Y4PdNi2Zn [No. 166] / DFT (r2SCAN) / density of states within about 0.2 eV of the Fermi level 0.690 states/eV per atom / shear modulus (Hill average) 32.14 GPa / Young's modulus (Hill average) 85.55 GPa / elastic constant C11 127.5 GPa / elastic constant C12 62.63 GPa / elastic constant C13 63.22 GPa
VAu5Ag2 [I4/mmm] / DFT (PBEsol) / density of states within about 0.2 eV of the Fermi level 0.697 states/eV per atom / spin polarisation near the Fermi level 51.41 % / largest spin moment on one atom 2.241 μB
AgCu3Al6 [No. 156] / AM05 / density of states within about 0.2 eV of the Fermi level 0.261 states/eV per atom
CoRhAs2 [P21/m] / DFT (r2SCAN) / density of states within about 0.2 eV of the Fermi level 0.580 states/eV per atom / shear modulus (Hill average) 77.08 GPa / Young's modulus (Hill average) 201.1 GPa / Poisson's ratio (Hill average) 0.304 / longitudinal speed of sound in a polycrystal 5.516 km/s / transverse speed of sound in a polycrystal 2.926 km/s
AuCd-type MoPt / DFT (PBEsol) / density of states within about 0.2 eV of the Fermi level 0.737 states/eV per atom / mean Fermi velocity 3.722 10⁵ m/s
SmCsSe2 [No. 166] / AM05+U / density of states within about 0.2 eV of the Fermi level 1.260 states/eV per atom / mean Fermi velocity 1.456 10⁵ m/s / spin polarisation near the Fermi level 63.45 % / largest spin moment on one atom 5.374 μB
ZrMo2SiC4 [No. 156] / PBEsol+SOC / density of states within about 0.2 eV of the Fermi level 0.347 states/eV per atom
ZrMoS2Te2 [No. 187], in the unit cell of TiMoS2Te2 / rev-vdW-DF2 / density of states within about 0.2 eV of the Fermi level 0.585 states/eV per atom